First-principles data

compound  symmetry  experimental value  functional  electronic permittivity by r2SCAN
ordered Mg0.8Cd0.2Se  P3m1, No. 156  -  r2SCAN meta-GGA  4.60
CdSnSbP  Cc  -  r2SCAN meta-GGA  14.46
ordered Mg0.5Cd0.5O  R-3m, No. 166  -  r2SCAN meta-GGA  4.18
wurtzite GaP  P63mc  GaP (F-43m): electronic permittivity 9.1 (300 K)  r2SCAN meta-GGA  9.16
Na4AgCl5  Immm  -  r2SCAN meta-GGA  2.77
magnesium gallium telluride MgGa2Te4  I-4, No. 82  -  r2SCAN meta-GGA  7.58
In2SbP  I-42d  -  r2SCAN meta-GGA  12.43
CuAu-I ordered InGaAs2  P-4m2  -  r2SCAN meta-GGA  13.01
SrBiO3  P21/c  -  r2SCAN meta-GGA  6.43
lead zirconate (PbZrO3)  Amm2, No. 38  PbZrO3 (Pbam): electronic permittivity 4.8  r2SCAN meta-GGA  5.46
ordered Ga0.75Al0.25N  Pm, No. 6  -  r2SCAN meta-GGA  5.05
yttrium bismuth telluride YBiTe3  P21/m, No. 11  -  r2SCAN meta-GGA  10.56